We ran MACE-MPA-0 (machine-learned potential) on neutral interstitial O (O$_{\mathrm{i}}$) in tetragonal AuSrP in I-4m2 (30-atom cell, chemical potentials of the pure elements) and found that its formation enthalpy is -2.95 eV.